compound  symmetry  case  theory  remark  net magnetic moment μ [Bohr magnetons per atom]
MnNiGa2  P4/mmm  -  MS-B86bl  -  0.57
Cu3Fe6Ni2Pd  P4/mmm  -2.25% biaxial strain in the (001) plane  HISS  -  1.67
YFeB  P4/nmm  -  r2SCAN+rVV10  doubtful: it relaxed to a cell whose proportions differ from the given one's by over 8%  0.54
UAs  Pm-3m  -  r2SCAN+SOC  -  1.42
Fe2Mn3NiPt2  Pmm2  -  DFT-PBEsol  -  1.62
Ce2Co2GeH2Pb  P4mm  -  PBEsol+SOC  -  0.04
Cr3Co  Pm-3n  +1.6% uniaxial strain along [001], other dimensions held  HSEsol  -  0.74
GeMn2V  P4/mmm  -  PBEsol+SOC  -  0.24
FeGeHf2  Cmcm  -  DFT (r2SCAN)  -  0.18
NbO8TiV2  C222  -  AM05  -  0.25
trirutile copper(II) tantalate  -  -1.5% uniaxial strain along [110]  DFT (r2SCAN)  -  0.11
Fe3O3S2Sr2  Pbam  -  DFT-PBEsol  -  1.07